DFT results

[r²SCAN] amorphous InGaZnO₄ (a-InGaZnO₄), O atom (bonded to 1 Ga and 2 Zn; to 2 Ga and 1 Zn without the defect; 1.70 Å from the defect) at an O vacancy holding one H (charge +1; as H on metal; the missing O was bonded to 2 Ga and 2 Zn; nearest metals Zn at 1.7 Å, Ga at 1.7 Å, Ga at 2.3 Å, Zn at 2.6 Å and Zn at 3.6 Å) (remark: such values missed their lab check; a learned potential made the glass): ¹⁷O QCC (C_Q) = 3.93 MHz, EFG asymmetry parameter η = 0.71